{"compound": "reaction ZrCpCl3* → ZrCpCl2* + Cl* on Al-terminated D023-ZrAl3(110)", "method": "harmonic transition-state theory on RPBE//rev-vdW-DF2", "decadic logarithm of the forward rate coefficient in s⁻¹ at 200 °C": 11.9, "decadic logarithm of the forward rate coefficient in s⁻¹ at 300 °C": 12.1, "decadic logarithm of the forward rate coefficient in s⁻¹ at 400 °C": 12.2, "log10 kb (s⁻¹ per site, unit coverages) at 300 °C": 6.1, "log10 of the reactive sticking coefficient at 300 °C": -5.6}
{"compound": "rutile SnO2", "space_group": "P42/mnm", "system": "N on O's site next to N on O's site, charge -1, Cs but nearly C2h symmetry, local vibrational mode: the 2nd highest of 2, mainly a stretch of Sn-N", "method": "DFT-r2SCAN", "remark": "its lab check passed, but had no case like this; may lie within the host's longitudinal optical band", "change in harmonic vibrational frequency on ¹⁸O labelling of a neighbouring ¹⁶O atom [cm-1]": -5.0}
{"compound": "La- and Cl-doped o-ZrO2 (Pca2₁), La on 6.25% of cation sites and Cl on 3.12% of anion sites", "system": "stress-free, one quasi-random Zr30La2O62Cl2 cell", "method": "DFT (LDA)", "remark": "not checked against measurements", "lattice constant a [angstrom]": 5.273, "unit-cell edge b [angstrom]": 5.081, "c-axis lattice constant [angstrom]": 5.089}
{"compound": "reaction Ru(CH2CHCHCH2)(PhEt)* → Ru(CH2CHCHCH2)* + PhEt* on Ru(10-15) precovered with 5.9 CO per nm²", "system": "1.69 nm² cell, PhEt: ethylbenzene", "method": "r2SCAN+rVV10//rev-vdW-DF2", "remark": "the same calculation in rev-vdW-DF2 missed its lab check on clean surfaces' barriers; an adsorbed state may be short-lived; the saddle is mainly another motion than the bond's breaking; the top lies below the separated reactants or products", "forward activation barrier from the adsorbed reactant [eV]": -0.02}
{"compound": "bixbyite yttrium sesquioxide", "system": "He_i, in the lowest form on its migration path", "method": "DFT-PBEsol", "remark": "not checked against measurements", "lowest eigenvalue of the elastic dipole tensor in charge state 0 (positive for lattice expansion) [eV]": 1.6, "middle principal value of the elastic dipole tensor Pij at q = 0 (positive = expands the crystal) [eV]": 1.9, "maximum eigenvalue of the elastic dipole tensor Pij for q = 0 (positive = expansive) [eV]": 1.9}
{"compound": "wurtzite gallium mononitride", "space_group": "P63mc", "system": "Ru_i, charge 0, atom: Ru with 3 N at 1.82 to 2.25 Å and 6 Ga at 2.25 to 2.73 Å, part of the defect", "method": "DFT-r2SCAN", "remark": "the ground state's spin is unsure", "ground-state partial charge on ruthenium from Bader analysis [e]": 0.01}
{"compound": "surface reaction MoOF4_ads → MoF4_ads + O_ads on Mo(110) with 7.1 × 10¹⁴ cm⁻² of preadsorbed CH3", "system": "1.12 nm² cell", "method": "RPBE//rev-vdW-DF2", "remark": "the layer rearranges into a higher form than its reference, and a lower one may exist", "difference in gas-referenced transition-state energy between the covered and clean surfaces (covered − clean) [eV]": 2.88}
{"compound": "bare MgO(100) surface", "system": "surface O atom (bonded to Mg, and to C of the adsorbate; 2.0 Å above the adsorbate-free surface's top heavy atom) beside intact adsorbed Mo(CO)6, coverage 0.71 per nm²", "method": "r2SCAN on r2SCAN+rVV10 geometries", "remark": "a bond of the surface opens", "Bader effective charge of oxygen in the ground state [e]": -1.28, "Bader charge of O with the core hole (hole charge included) [e]": -0.77}
{"compound": "tetragonal (P42/nmc) Hf0.5Zr0.5O2 with Ge on 6.25% of the cation sites and Ti on 6.25% of the cation sites", "system": "stress-free, one quasi-random Hf14Zr14Ge2Ti2O64 cell", "method": "r2SCAN+rVV10", "average length of bonds to Ge [angstrom]": 1.788, "average length of bonds to Hf [angstrom]": 2.126, "average length of bonds to Zr [angstrom]": 2.133}
{"compound": "germanium-I", "system": "Co_Ge, at the measured lattice, charge -1, spin 1, about C3v symmetry, nucleus: Co with 4 Ge at 2.36 to 2.39 Å, part of the defect and with the most spin", "method": "PBEsol on HSE06 geometries", "remark": "transition-metal guests' couplings missed their lab check; a mean over unlike nuclei or directions; sensitive to the k-mesh; the orbital term is left out, and may be large", "one-third of the trace of the ⁵⁹Co hyperfine tensor [MHz]": -34.9, "axial hyperfine interaction constant b for Co-59 (A∥ = a + 2b) [MHz]": -30.3}
{"compound": "zinc-blende indium monophosphide", "space_group": "F-43m", "system": "C_P–P_In, charge 0, spin 1/2, about Cs symmetry, nucleus: In with 1 C at 2.32 Å and 3 P at 2.58 to 2.61 Å, 5.98 Å from the atom with the most spin", "method": "DFT-HSE06", "remark": "the isotropic part lacks core polarization", "smallest-magnitude principal value of the ¹¹⁵In hyperfine tensor [MHz]": 310, "¹¹⁵In A-tensor principal component (middle in magnitude) [MHz]": 314, "principal ¹¹⁵In hyperfine coupling constant of largest magnitude [MHz]": 338}
{"compound": "PFO adsorbed on Rh(100)", "method": "RPBE//rev-vdW-DF2", "remark": "the same calculation in rev-vdW-DF2 missed its lab check", "ΔEf [H2O(g)/PH3(g)/HF(g)/H2(g) reference] [eV]": -1.93}
{"compound": "elementary step Al(C2H5)3* → Al(C2H5)2* + C2H5* on NiAl(110) (Al/Ni termination) precovered with 2.1 PF3 per nm²", "system": "0.94 nm² cell", "method": "harmonic transition-state theory on RPBE//rev-vdW-DF2", "remark": "may be too fast, as any rise to the separated fragments isn't counted; the reactant is unbound in this method, so this means little", "decadic logarithm of the forward rate coefficient in s⁻¹ at 200 °C": 12.2, "decadic logarithm of the forward rate coefficient in s⁻¹ at 300 °C": 12.3, "decadic logarithm of the forward rate coefficient in s⁻¹ at 400 °C": 12.4}
{"compound": "a-InGaO (In:Ga = 1:2)", "system": "O atom (neighbours Ga at 1.85 Å (which has 4 O), Ga at 1.89 Å (4 O), Ga at 2.05 Å (5 O); 2.8 Å from the defect) at an O vacancy (charge +2; the missing O was bonded to 1 In and 2 Ga; nearest metals In at 2.1 Å, Ga at 2.2 Å, Ga at 2.4 Å, Ga at 3.0 Å and Ga at 3.7 Å)", "method": "LAK with a full core hole on r2SCAN geometries", "remark": "such values missed their lab check; a learned potential made the glass; includes a lasting rearrangement of the glass", "oxygen K-edge absorption threshold shift ΔE relative to the same atom in the absence of the defect [eV]": 0.43, "O K-edge absorption centroid shift relative to the same atom without the defect [eV]": 0.12}
{"compound": "adsorbed SiH3Cl → adsorbed SiH3 + adsorbed Cl on Ni/Si-terminated NiSi(111) bearing 0.6 iPr-dad ligands per nm²", "system": "1.54 nm² cell, iPr-dad: 1,4-diisopropyl-1,4-diazabutadiene", "method": "r2SCAN+rVV10//rev-vdW-DF2", "remark": "not checked against measurements; an adsorbed state may be short-lived", "ΔE_rxn (species adsorbed separately) [eV]": -1.61}
{"compound": "monoclinic ZrO2", "space_group": "P21/c", "system": "Nb on Zr's site next to Sr on Zr's site, charge 0, spin 1/2, about C1 symmetry, nucleus: Zr with 7 O at 2.04 to 2.32 Å, 3.91 Å from the atom with the most spin", "method": "DFT-HSE06", "remark": "this charge is never the stable one", "spin-up minus spin-down electron count in the atom's Voronoi cell [electrons]": 0.006, "atomic s spin population ρs (PAW sphere) [electrons]": 0.001, "Np↑ − Np↓ in the atom's PAW sphere [electrons]": 0.002, "d-projected spin magnetization within the atom's PAW sphere [electrons]": 0.002}
{"compound": "hydroxylated (0001) surface of α-Al2O3 with a bridging OH density of 15.3 nm⁻²", "system": "C atom (in a molecule with no bond to the surface; bonded to 2 H and 2 C) of intact adsorbed (3-aminopropyl)triethoxysilane, coverage 0.73 per nm²", "method": "PBEsol ΔSCF on r2SCAN+rVV10 geometries", "remark": "its lab check passed, but had no case like this", "binding energy Eb of the carbon 1s level with respect to the vacuum level of the surface without adsorbates (calibrated to one measured line) [eV]": 290.03}
{"compound": "4H-carborundum", "space_group": "P63mc", "system": "C_Si–V_Si, on the hexagonal site of Si and the quasi-cubic site of Si, net spin 0 μB at charge 0 and 1 μB at charge -1, in a metastable form at charge -1", "method": "DD-r2SCAN", "remark": "the spin is unsure; may be a broken-symmetry spin state; from an extrapolated curve; such barriers missed their lab check, and real ones can be far lower", "classical barrier for hole capture at charge state -1 (configuration-coordinate diagram) [eV]": 1.57}
{"compound": "α-cristobalite SiO2(101) with 4.9 single silanols per nm²", "system": "band of the Si-O stretch of O bonded to In and Si (one mode per cell) at the reacting site after the step In-O-H* + HfCl4 → In-O-HfCl3* + HCl (earlier: InMe3 binds at O-H and loses Me as CH4, then H2O replaces the grafted group's Me with OH, releasing CH4 (twice)), 1.6 nm² cell", "method": "DFT-PBEsol", "remark": "not checked against measurements; another conformer than in r2SCAN+rVV10; the product may have lower forms", "IR intensity per cell with the field normal to the surface [km/mol]": 160}
{"compound": "H-decorated V_Ga near the As-terminated interface of Al2O3 on In0.5Ga0.5As(001)", "system": "5.4 Å into the In0.5Ga0.5As from its upper (001) interface with Al2O3, arsenic-terminated (interface 1)", "method": "DFT-HSE06", "remark": "one site in one model; the defect moves or rebonds away from this site; includes a wider rearrangement of the stack; not checked against measurements", "binding energy of H referenced to interstitial H (9.1 Å into In0.5Ga0.5As), Fermi energy at the VBM of In0.5Ga0.5As, positive = bound [eV]": 0.45, "H binding energy, interstitial reference 9.1 Å into the In0.5Ga0.5As (positive = bound), EF at the In0.5Ga0.5As midgap [eV]": 0.65}
{"compound": "bare Cu2O(111) surface", "system": "surface Cu atom (bonded to O, and to N of the adsorbate; 0.3 Å below the adsorbate-free surface's top heavy atom) beside intact adsorbed SiMe2(NMe2)2, coverage 0.81 per nm²", "method": "r2SCAN ΔSCF on r2SCAN+rVV10 geometries", "remark": "its lab check passed, but had no case like this; another termination may be more stable; the surface is metastable, as it has a lower form; less sure for a transition metal in a compound", "Cu 2p3/2 CLS relative to the substrate component [eV]": 0.34, "initial-state contribution to the Cu 2p3/2 core-level shift relative to the substrate peak [eV]": -0.18, "final-state (screening) contribution to the Cu 2p3/2 binding energy shift from the substrate line [eV]": 0.52}
{"compound": "normal Si-Si bond in the near-interface region of SiO2 on (001)-oriented Si (model 3)", "system": "1.6 Å into the Si from interface 1, total charge 0, reaction: Si-Si + H2S → Si-SH + H-Si", "method": "DFT-HSE06", "remark": "one path at one site in one model; an end point may not be fully relaxed; the products have a lower arrangement; not checked against measurements", "ΔE_rxn [eV]": 1.06}
{"compound": "Si(100)-(2×1), with one H on each dimer atom, after adding 2.5 HCl per nm²", "system": "one impact of a neutral 25 eV Ar atom, incident along the normal, on a line that passes 0.89 Å from H 0.8 Å below the top and 0.40 Å from Si 2.1 Å below the top, slab at 0 K, depths below the host's highest atom, negative above it", "method": "r2SCAN molecular dynamics", "remark": "one trajectory, not a mean", "distance from the projectile to the nearest atom at 1.2 fs [angstrom]": 2.99, "distance from the projectile to the nearest atom at 7.1 fs [angstrom]": 2.40, "distance from the projectile to the nearest atom at 13.1 fs [angstrom]": 1.92, "distance from the projectile to the nearest atom at 19 fs [angstrom]": 1.93, "distance from the projectile to the nearest atom at 25.6 fs [angstrom]": 1.84, "distance from the projectile to the nearest atom at 31.2 fs [angstrom]": 1.60}
{"compound": "an O vacancy near the interface of HfO2 on Ga-terminated GaAs(001)", "system": "5.7 Å into the amorphous HfO2 from interface 2, the lower cation-terminated (001) face of GaAs against HfO2, at a site bonded to 3 Hf, Fermi level at the VBM of GaAs, against O2 molecules", "method": "DFT-r2SCAN", "remark": "one site in one model; includes a wider rearrangement of the stack; the defect moves or rebonds away from this site; a lower structure may be missing; not checked against measurements", "formation energy, charge state +2 [eV]": 2.20}
{"compound": "a-InZnO (In:Zn = 1:3)", "system": "O atom (bonded to 2 In and 2 Zn; 3.14 Å from the defect) at an O vacancy (charge +2; the missing O was bonded to 1 In and 3 Zn; nearest metals Zn at 2.3 Å, In at 2.3 Å, Zn at 2.6 Å, Zn at 2.7 Å and Zn at 2.7 Å)", "method": "HSE06 on r2SCAN geometries", "remark": "such values missed their lab check; a learned potential made the glass; the sign means little, as η is near 1", "¹⁷O quadrupole coupling C_Q (eQV_zz/h) [MHz]": 1.03}
{"compound": "cubic CoSi2 (cobalt disilicide)", "space_group": "Fm-3m", "system": "vacancy-assisted Sc migration, starting from Sc on Co's site and a vacancy of Co, whose lowest pair has Sc moved to Si's site", "method": "DFT-r2SCAN", "remark": "not checked against measurements; activation energies built on it missed their lab check", "3D migration barrier [eV]": 2.39, "highest saddle-point energy for solute jumps, relative to the most stable solute–vacancy pair [eV]": 2.39}
{"compound": "monolayer MoS2, with one top S in 16 missing", "system": "etch step CH3F(g) → CH3 (near the surface, with no covalent bond to it) + F (on 2 Mo) (CH3F breaking its C-F bond), 1.40 nm² cell", "method": "RPBE//r2SCAN+rVV10", "remark": "not checked against measurements", "binding energy of the reactant to the surface (negative if bound) [eV]": 0.13, "energy of the product state with respect to the non-interacting reactants [eV]": 1.16}
{"compound": "Ta substituting for Sc at the Σ5 (310)[001] symmetric tilt grain boundary in L12 Al3Sc", "system": "most stable site, one solute atom per 1.06 nm²", "method": "DFT-r2SCAN", "distance between the tantalum solute and its closest aluminum neighbor [angstrom]": 2.78, "distance between the tantalum solute and its closest scandium neighbor [angstrom]": 3.44, "Bader charge of the tantalum solute [e]": -0.77, "volume of the Voronoi polyhedron around the Ta solute [Å3]": 16.7}
{"compound": "corundum-type gallium sesquioxide", "system": "K_Ga", "method": "DFT-HSE06", "E_ZPL (electron capture, initial charge -1) [eV]": 2.68, "reorganization energy for electron capture by the q = -1 defect [eV]": 1.40, "mean energy of the phonons coupled to electron capture by a center of charge -1 [meV]": 70, "lower bound on the HR factor for electron capture at charge -1": 20.1, "classical NMP barrier (e⁻ capture, initial charge state -1) [eV]": 0.29, "peak emission energy Eem for electron capture at charge -1 (if radiative) [eV]": 1.28}
{"compound": "bare (111)-oriented copper surface", "system": "Co atom (in C11H10Co2O5; bonded to 4 C, and to 3 Cu of the surface) of the adsorbed product of the step CCTBA → CO* + C11H10Co2O5* (CCTBA dissociates at its Co-C bond), coverage 1.14 per nm²", "method": "r2SCAN+rVV10", "remark": "the product may have lower forms", "smallest bonded Co–C distance [angstrom]": 1.76, "max. Co-C bond distance [angstrom]": 1.93, "distance from Co to the nearest surface Cu atom [angstrom]": 2.48, "length of the longest bond from cobalt to surface copper [angstrom]": 2.55, "height relative to the topmost heavy atom of the surface before adsorption [angstrom]": 2.1}
{"compound": "2H-aluminium nitride", "system": "S_N–S_N, charge -1, spin 1/2, about Cs symmetry, nucleus: Al with 4 N at 1.88 to 1.91 Å, 3.27 Å from the atom with the most spin", "method": "PBEsol on HSE06 geometries", "remark": "the isotropic part lacks core polarization", "isotropic ²⁷Al HFCC [MHz]": 43.5, "axial part b of the aluminum-27 hyperfine interaction (A∥ = A_iso + 2b) [MHz]": 1.16}
{"compound": "NH2/NH-terminated β-Si3N4(0001) (6.0 NH2 nm⁻², 6.0 NH nm⁻²)", "system": "gain peak (mostly the antisymmetric N-H stretch of hydrogen-bonded NH2 bonded to Hf and Si) in the infrared difference spectrum (after less before, reacting groups only, field normal to the surface, 20 cm-1 line width) of the step N-H* + HfCl4 → N-HfCl3* + HCl, 1.5 nm² cell", "method": "r2SCAN+rVV10", "remark": "not checked against measurements; the product may have lower forms", "IR intensity increase ΔI per cell, as one line of the same peak height [km/mol]": 23}